Calculated properties

Q: What does TASK give for O vacancy with 2 added H atoms near the amorphous HfO2/amorphous In2O3 interface (5.4 angstroms inside the HfO2 (amorphous) from interface 1) (remark: one site in one model; the passivant doesn't stay bonded at the defect; a nearby site is lower; a lower state of another sort isn't counted; the same calculation in HSE06 missed its lab check)?
A: The (+4/+2) charge transition level above the a-In2O3 VBM is 1.76 eV.